First-principles data

Formula, Theory, Remark, Thermochemical threshold energy at 0 K [eV]
gas-phase ion-pair dissociation e⁻ + RuOBr → RuO⁺ + Br⁻ + e⁻, CCSD(T)//ωB97X-D3(BJ), not checked against measurements; some of this molecule's thresholds have a large triples correction; a ground state's spin is unsure; spin-contaminated, 8.36
the gas-phase dissociative electron attachment e⁻ + Se(CF3)Cl → Se(CF3)⁻ + Cl, B2GP-PLYP-D3(BJ)//ωB97X-D3(BJ), not checked against measurements, -0.39
gas-phase RhCl⁺ production via e⁻ + RhCl(NH2) → RhCl⁺ + NH2 + 2e⁻, PBE0-D3(BJ)//ωB97X-D3(BJ), not checked against measurements; a ground state's spin is unsure, 11.34
gas-phase formation of a rearranged O2CH⁺ ion via e⁻ + Sn(O2CH)2 → Sn(O2CH) + O2CH⁺ + 2e⁻, ωB97M-V//ωB97X-D3(BJ), not checked against measurements, 11.75
"gas-phase electron–SiH3(NH2) collision process yielding the SiH2(NH2)⁺ fragment ion, a neutral H atom and 2 free electrons", CCSD(T)//ωB97X-D3(BJ), not checked against measurements, 10.52
dissociative attachment process e + SnClBr3 → Cl⁻ + SnBr3 in the gas phase, PBE0-D3(BJ)//ωB97X-D3(BJ), not checked against measurements, -0.12
the gas-phase dissociative ionization e⁻ + GaMe(NH2)2 → Ga(NH2)2 + CH3⁺ + 2 e⁻, PBE0-D3(BJ)//ωB97X-D3(BJ), not checked against measurements, 13.25
gas-phase ion-pair dissociation e⁻ + Si(SiH3)F2 → Si(SiH3)F⁺ + F⁻ + e⁻, PBE0-D3(BJ)//ωB97X-D3(BJ), not checked against measurements, 10.31
gas-phase dissociative ionization e⁻ + AlPhCl → AlPh⁺ + Cl + 2 e⁻, B2GP-PLYP-D3(BJ)//ωB97X-D3(BJ), not checked against measurements, 11.09
I-loss channel forming SiCl2I⁻ in DEA to gaseous SiCl2I2, ωB97M-V//ωB97X-D3(BJ), not checked against measurements, -0.20
gas-phase reaction e + Nb(O)H2 → NbH2 + O⁺ + 2e, PBE0-D3(BJ)//ωB97X-D3(BJ), not checked against measurements, 21.37
gas-phase dissociative electron attachment e⁻ + ZrCp(OH)3 → ZrCp(OH)2 + OH⁻, B2GP-PLYP-D3(BJ)//ωB97X-D3(BJ), not checked against measurements, 3.32
electron-impact fragmentation of RuF(CO)2 gas into the anion RuF(CO)⁻ and the cation CO⁺, ωB97M-V//ωB97X-D3(BJ), not checked against measurements, 14.10
F-loss channel forming SnCl⁻ in DEA to gaseous SnFCl, r2SCAN-D4//ωB97X-D3(BJ), not checked against measurements, 3.67
the gas-phase dissociative ionization e⁻ + SiMe3(tBu) → SiMe2(tBu)⁺ + CH3 + 2 e⁻, B2GP-PLYP-D3(BJ)//ωB97X-D3(BJ), not checked against measurements, 9.86
gas-phase dissociative ionization e⁻ + ZnCl(StBu) → ZnCl⁺ + StBu + 2 e⁻, B2GP-PLYP-D3(BJ)//ωB97X-D3(BJ), not checked against measurements, 12.30
the gas-phase dissociative electron attachment e⁻ + MnOF → MnO + F⁻, ωB97M-V//ωB97X-D3(BJ), not checked against measurements; spin-contaminated, 1.60
O-loss channel forming Ta(NH2)2⁻ in DEA to gaseous TaO(NH2)2, r2SCAN-D4//ωB97X-D3(BJ), not checked against measurements, 8.34
gas-phase reaction e + GeCl2I → GeClI + Cl⁺ + 2e, PBE0-D3(BJ)//ωB97X-D3(BJ), not checked against measurements, 15.16
gas-phase dissociative electron attachment e⁻ + OsMe → Os + CH3⁻, ωB97M-V//ωB97X-D3(BJ), not checked against measurements, 2.37
the gas-phase dissociative ionization e⁻ + SnFBr3 → SnBr3 + F⁺ + 2 e⁻, B2GP-PLYP-D3(BJ)//ωB97X-D3(BJ), not checked against measurements, 21.83
gas-phase dissociative ionization e⁻ + ReMe4 → ReMe3 + CH3⁺ + 2 e⁻, B2GP-PLYP-D3(BJ)//ωB97X-D3(BJ), not checked against measurements, 12.49
gas-phase dissociative ionization e⁻ + AlCl(NHMe) → AlCl⁺ + NHMe + 2 e⁻, B2GP-PLYP-D3(BJ)//ωB97X-D3(BJ), not checked against measurements, 11.34
the gas-phase dissociative electron attachment e⁻ + RuF2(NH2) → RuF2 + NH2⁻, ωB97M-V//ωB97X-D3(BJ), not checked against measurements; a ground state's spin is unsure, 1.47